Task: estimate the DD-PBE0 on HSE06 geometries result for interstitial Be in diamond cubic Si [Fd-3m] (charge +1, spin 1/2, about D3d symmetry, nucleus: Si with 4 Si at 2.35 to 2.37 Å, 4.47 Å from the atom with the most spin, mean of 6 alike).
Answer: spin-up minus spin-down electron count in the atom's Voronoi cell 0.006 electrons

Q: What does r²SCAN give for an In atom (bonded to 5 O; to 6 O without the defect; 3.41 Å from the defect) at interstitial H (charge -1; as a hydroxyl; nearest metals Zn at 2.4 Å, Ga at 2.6 Å, Zn at 2.6 Å, Ga at 2.7 Å and Zn at 2.8 Å) in amorphous In-Ga-Zn oxide (In:Ga:Zn = 1:1:4) (remark: not checked against measurements; a learned potential made the glass; the structure isn't a minimum in HSE06; it may ionize in a larger cell; metals trap two of the electrons, and in HSE06 such forms are almost never as stable as charge +1; includes a lasting rearrangement of the glass; without the cell's charged background, about 0.2 eV higher per unit of positive charge; with the core hole its sign may differ)?
A: The In 1s XPS binding energy shift (initial-state approximation) referenced to the mean of all In sites in the defect-free film is 0.25 eV and the In 1s binding energy shift in the initial-state approximation, relative to the same atom without the defect is -0.11 eV.

Q: What does optB88-vdW//rev-vdW-DF2 give for the reaction SiBrCH3* → SiCH3* + Br* on Mo(110) (remark: not checked against measurements)?
A: The energy change of the surface reaction, each species adsorbed on its own is -1.79 eV.

Task: estimate the optB88-vdW//rev-vdW-DF2 result for the reaction Co(s) + Al(CH3)3(g) → CoAl(s) + 3/4 C(s) + 9/4 CH4(g) (remark: this method missed its lab check, putting depositions too far uphill).
Answer: reaction energy from total electronic energies -2.32 eV, ΔG at 200 °C with each gas at 1 bar -2.61 eV, ΔG at 300 °C with each gas at 1 bar -2.67 eV and ΔG at 400 °C with each gas at 1 bar -2.73 eV